First-principles data

When Lu₂Ge₂O₇ (C2/m) is calculated with PBEsol (remark: without LO-TO splitting), the top zone-centre optical mode is 953 cm⁻¹. We ran SCAN on Mg₃ZnTe₄ (Cm) (remark: doubtful: it includes the strain energy of another functional's geometry) and found that its heat of formation is -0.84 eV/atom. When Ba2AuCu (R3m) (-2.4% uniaxial strain along [1-100]) is calculated with HSE06, the calculated bandgap energy is 0.00 eV. We ran rVV10 on As₄Se₃ (Pnma) and found that its volume is 28.4 Å^3/atom.